## Fe2CoNiB4 in Pm, 1 + 1 superlattice
AM05 results
remark: doubtful: the average over energy may be far from the value at the Fermi level itself, and can even change the other way
DOS spin polarization near E_F: -39.23 %